r2SCAN+rVV10 run on pristine Ru(0001), band of the antisymmetric deformation of CH3 bonded to Al (2 modes per cell) at the reacting site after the step AlMe2(OiPr) → AlMe(OiPr)* + Me*, 1.0 nm² supercell (remark: such values missed their lab check in r2SCAN+rVV10; the product may have lower forms) finished: min. harmonic freq. in the band = 1425 1/cm, maximum harmonic wavenumber among the band's modes = 1432 1/cm